Simulation summary

* Zr2TaC3 [I4/mmm, no. 139]: r2SCAN meta-GGA r²SCAN adsorption energy of F -1.384 eV
* Gd8Lu7ScO24 [P-1, no. 2]: r2SCAN meta-GGA formation energy from the elements -3.75 eV atom⁻¹
* Sr3NbO6 [P21/c]: r2SCAN meta-GGA (remark: the magnetic order is undecided) net magnetization 0.10 Bohr magnetons per atom
* YRuAl [Pnma, no. 62], (1 1 2)-oriented surface: r²SCAN+rVV10 surface energy 1.66 J/m²